Calculated properties

[MACE-MPA-0 (machine-learned potential)] Pt4NiAg (P4/mmm), (101) surface, 10.7 Å film: surface energy = 1.73 J/m^2
[PET-OMat-S (machine-learned potential)] Al5 Ni2 (C2/c), (001) surface, thickness t = 6.6 Å: surface energy = 1.42 J/m^2
[DFT-r2SCAN] Cs2 S4 Sr1 Zn2 (C2/m), (010) surface, thickness t = 8.1 Å: surface energy = 0.52 J/m^2
[DFT-HSE06] Ag2 Ba3 Sn2 (C2/m), (010) surface, thickness t = 4.9 Å (remark: doubtful: it includes the strain energy of another functional's geometry): surface energy = 0.56 J/m^2